First-principles data

PET-OMAD-S (machine-learned potential) run on LiInO2 in R-3m, -1.5% uniaxial strain along [0001] finished: volume = 10.7 Å3/atom
PBE run on ordered Zr0.25Ti0.75O2 in C222, #21, ε_[001] = -1.6%, uniaxial finished: cell length a = 5.485 Å, lattice parameter b = 10.07 Å, c lattice constant = 5.368 Å, mass per unit volume = 4.061 g/cm^3, mean NN distance = 1.951 Å, distance from titanium to the closest atom in its first coordination shell = 1.923 Å